[optB88-vdW//rev-vdW-DF2] CH₃C(CH)CH₃(a) → CH₃C(C)CH₃(a) + H(a) on the Al-terminated (110) face of Al₃Ti (remark: the same calculation in rev-vdW-DF2 missed its lab check): forward barrier E_a,fwd, referenced to the adsorbed reactant = 0.50 eV
[LC-ωPBE-D3(BJ)/SMD//B3LYP-D4] tin silicate model compound Si(OH)₃-OSn(OH)₃ undergoing Si–O rupture through acidic hydrolysis with H₃O⁺ in aqueous medium, explicit solvation by 3 further H2O, 1 mol dm⁻³ etchant, by an associative mechanism (remark: this method missed its lab check; includes the metal's uptake of water; the metal may hold too few waters; forms with a further bridge, which can be much lower, were left out): G(reactant complex) − G(separated reactants) at 25 °C = -38.2 kJ/mol, G(TS1) − G(separated reactants) for Si–O formation at 25 °C = 22.2 kJ/mol, Gibbs free energy of the first intermediate (adduct) relative to the separated reactants at 25 °C = 19.4 kJ/mol, Gibbs free energy of the second transition state (H transfer) relative to the separated reactants at 25 °C = 21.3 kJ/mol, relative Gibbs energy of the adduct INT2 (25 °C, separated reactants as zero) = 7.1 kJ/mol, G_rel of the 3rd TS (Si-O bond-breaking step, T = 25 °C, zero at isolated reactants) = 17.9 kJ/mol
[ωB97X-D3(BJ)] gaseous AlH(nBu)⁺, singlet, cation of: butylhydridoaluminium: Al–H distance (center to ligand) = 1.555 Å, Al–C distance (center to ligand) = 1.914 Å, θ(C–Al–H) = 160 deg
[scalar-relativistic r2SCAN] an isolated pair of neutral O and La atoms, lowest electronic state found, positive if the La end is positive: dipole moment function μ(R) at R = 1.2 Å = -2.56 D, dipole moment function μ(R) at R = 1.3 Å = -1.98 D, dipole moment function μ(R) at R = 1.4 Å = -1.18 D, dipole moment function μ(R) at R = 1.5 Å = -0.25 D
[optB88-vdW//r2SCAN+rVV10] bare TiN(100) surface, RuO4 adsorbed on a full inhibitor layer of HCOOH (bound by HCOOH → CHO2* + ½ H2; 5.6 per nm²), supercell area of 1.78 nm² (remark: not checked against measurements; its electronic state is in doubt; the adsorbed precursor is ionized, so this holds only at about one per cell): molecular ΔE_ads (negative for binding) = -0.89 eV
[CCSD(T)//ωB97X-D3(BJ)] the gas-phase ion-pair formation e⁻ + WO(NH2)2 → W(NH2)2⁺ + O⁻ + e⁻ (remark: not checked against measurements; some of this molecule's thresholds have a large triples correction): reaction threshold energy from thermochemistry at 0 K = 13.24 eV
[HSE06] HfZrO4 (space group Pc), C on O's site, an ordered alloy, in its lowest form at each charge (remark: the supercell may bias an open shell's anisotropy; not checked against measurements): lowest principal elastic dipole moment at charge +3 and E_F = E_v (positive sign: defect expands the lattice) = 6.3 eV, middle eigenvalue of the elastic dipole tensor, charge state +3, E_F at the valence band maximum (positive for lattice expansion) = 8.9 eV, largest principal value of the elastic dipole tensor in charge state +3 with the Fermi level at the VBM (positive for lattice expansion) = 15.9 eV
[LAK ΔSCF on r2SCAN geometries] low-density a-InGaZnO₄ (ρ = 5.24 g/cm³), In atom (with a share of the trapped electrons; neighbours O at 2.03, 2.14, 2.29 and 2.37 Å; nearest metal In at 2.76 Å; 2.09 Å from the defect) at an O vacancy (charge 0; the missing O was bonded to 2 In and 2 Zn; nearest metals In at 2.1 Å, In at 2.1 Å, Zn at 2.5 Å, Zn at 2.6 Å and Ga at 3.7 Å) (remark: not checked against measurements; a learned potential made the glass; includes a lasting rearrangement of the glass): XPS chemical shift ΔE_b of the In 3d level relative to its mean in the defect-free film = 0.23 eV